Computed values

| Crystal | Case | Method | Remark | Mean bond length ⟨r⟩ of the stretching bonds [Å] |
|---|---|---|---|---|
| α-cristobalite SiO2(101) surface with 4.9 single silanol groups per nm² | band of the antisymmetric Ge-O stretch of OH bonded to Ge (one mode per cell) at the reacting site after the step Ge-O-H* + HfCl4 → Ge-O-HfCl3* + HCl (earlier: GeCl4 binds at O-H and loses Cl as HCl, then H2O replaces the grafted group's Cl with OH, releasing HCl (three times)), 1.6 nm² surface cell | rev-vdW-DF2 | the product may have lower forms | 1.755 |